Calculated properties

compound & system & theory & remark & result \\
\hline
β-phase Si₃N₄(0001) with 6.0 OH and 6.0 NH per square nanometre and ZrCl₄ adsorbed on it & coverage 0.67 per nm², intact & r2SCAN+rVV10 & the surface is metastable, as it has a lower form; a bond of the surface opens & shortest bond length between an Zr atom of the adsorbate and an O atom of the surface 1.98 angstrom; d_min(H···Cl) for O-H···Cl hydrogen bonds donated by the surface 2.13 angstrom; largest change in Zr–Cl bond distance upon adsorption 0.205 angstrom \\
ZrCp(NMe2)3 adsorbed on Ru(0001), with a quarter layer of O in hcp hollows (2×2) & coverage 0.99 per nm², intact & vdW-DF2 & - & shortest bond length between an Zr atom of the adsorbate and an O atom of the surface 2.31 angstrom \\